DFT results

According to TASK, a neutral Ce vacancy in CeNiAs in P-6m2 (24-atom cell) has a total spin moment ms of the cell of 4.159 Bohr magnetons and a maximum site-projected spin moment of 0.707 Bohr magnetons.